First-principles data

Calculations on Si2V (Fddd) (-1.5% biaxial strain in the (100) plane) with PBEsol yield a density of states within about 0.2 eV of the Fermi level of 0.509 states/eV per atom, an energy relative to the unstrained cell of 8.149 meV/atom and a mean in-plane stress, positive in tension of -7.224 GPa.

With LDA, we obtain for As2Ga3P (I4/mmm) a density of states within about 0.2 eV of the Fermi level of 0.510 states/eV per atom.

Calculations on Ag2CuIn (Pmm2) with r²SCAN (remark: doubtful: it relaxed to a cell whose proportions differ from the given one's by over 8%) yield a density of states within about 0.2 eV of the Fermi level of 0.266 states/eV per atom, a mean Fermi velocity of 11.74 10⁵ m/s, a Drude plasma energy (mean over directions) of 8.482 eV and a resistivity times mean free path, ρλ (mean over directions) of 9.310 10⁻¹⁶ Ω m².

With PBEsol, we obtain for TiPdPtGa (F-43m) a density of states within about 0.2 eV of the Fermi level of 0.775 states/eV per atom and a mean Fermi velocity of 3.136 10⁵ m/s.

Calculations on Al5Ir (Pmmm) (+1.6% biaxial strain in the (010) plane) with HISS yield a density of states within about 0.2 eV of the Fermi level of 0.296 states/eV per atom, an energy relative to the unstrained cell of 4.685 meV/atom and a mean in-plane stress, positive in tension of 3.408 GPa.

Calculations on LaY2Sn (P4/mmm) with rev-vdW-DF2 yield a density of states within about 0.2 eV of the Fermi level of 1.257 states/eV per atom.

With TM, we obtain for AuCuSi2Sr (I-4m2) a density of states within about 0.2 eV of the Fermi level of 0.308 states/eV per atom.

Calculations on MgNb2Sc (P4/mmm) with PBEsol (remark: doubtful: the average over energy may be far from the value at the Fermi level itself, and can even change the other way) yield a density of states within about 0.2 eV of the Fermi level of 1.165 states/eV per atom.